Simulation summary

Crystal  Space group  Case  Functional  Remark  Result
aluminum vanadium carbide AlVC₂  P6₃mc  (10-10) surface plane, 8.6 Å slab  PBEsol  -  electron affinity 5.1 eV
iron cobalt nickel oxide Fe₂Co₃NiO₈  R-3m  -  PBE  doubtful  volume 10 Å³ per atom
iron nickel nitride FeNiN  P4/mmm  neutral Fe-on-Ni antisite defect (Fe_Ni), 24-atom supercell  PBE  -  mean outward shift of the defect site's first shell of neighbours 0.005 Å; largest shift of a host atom 0.033 Å
indium gallium sulfide InGaS₂  R3m  sheet, 4-layer  HSE06@PBE  doubtful  ionization potential 6.7 eV